DFT results

When ordered Cd0.5Hg0.5Se0.25Te0.75 (space group Cm, no. 8) is calculated with r2SCAN meta-GGA, the ρ_calc is 6.670 g/cc, the average nearest-neighbour interatomic distance is 2.757 angstrom, the lattice parameter a is 15.84 angstrom, the lattice constant b is 9.155 angstrom, the cell length c is 9.156 angstrom and the conventional-cell β is 125.3 deg.